Computed values

Task: estimate the DFT (PBE) result for the (110) facet of Heusler Co2FeSi (6.0 Å thick film).
Answer: mean distance to the nearest neighbour 2.386 Å, distance between the film's outermost nuclei 4.078 Å and shortest distance between two atoms 2.338 Å

Task: estimate the PBE+D3(BJ) result for a neutral S vacancy in In2SeS [R3m] (28-atom cell, from the pure elements).
Answer: formation energy 2.56 eV

Q: What does PBE0 give for nitrogen replacing oxygen (N_O) (site 1 of 4) in lutetium yttrium tantalum oxide (LuYTa2O8) [C2, monoclinic] (x_N = 6.25%) (remark: doubtful)?
A: The computed widest gap near the Fermi level is 3.070 eV.

Task: estimate the DFT (PBEsol) result for phosphorus replacing selenium (P_Se) in SeSn3Te2 [P-3m1, trigonal] (-0.75% biaxial strain in the (0001) plane (cubic {111}), 1 in 4 substituted).
Answer: substitution energy 0.98 eV

Task: estimate the DFT-LDA result for cadmium tin chloride (CdSnCl4) [C2/m, monoclinic].
Answer: volume 25.2 Å³/atom

Q: What does rVV10 give for tungsten replacing molybdenum (W_Mo) in molybdenum niobium telluride (MoNbTe4) [P-6m2, hexagonal] (1 out of 4)?
A: The lattice constant a is 3.670 Å, the lattice constant c is 14.04 Å, the mean distance from the doped site to its 6 nearest neighbours is 2.779 Å and the change in volume per atom is 0.064 %.

Q: What does DFT (PBEsol) give for the (110) facet of Ti2PdZn intermetallic [P4/mmm, tetragonal] (9.0 Å thick film)?
A: The work function is 4.62 eV.

Q: What does DFT (PBE) give for a sheet of TaSnTe2Se2?
A: The lattice constant a is 3.414 Å, the lattice constant b is 7.330 Å, the mean distance to the nearest neighbour is 2.715 Å, the height between the outermost atoms is 3.851 Å and the mean distance from Sn to its 6 nearest neighbours is 3.108 Å.